| crystal | space group | case | functional | cell volume per atom [Å3/atom] |
|---|---|---|---|---|
| Ta4AuC2As | P-6m2 | -1.6% biaxial strain in the (0001) plane | DFT (r2SCAN) | 14.3 |
| V₂CrFe | Fm3̄m | - | DFT (PBEsol) | 11.6 |
| PoSe₂ | C2/m | - | optB88-vdW | 29.2 |
| Cs₂HI | P4/mbm | ε_biax = +0.5% in the (001) plane | PET-OMAD-S+D3(BJ) (machine-learned potential) | 37.6 |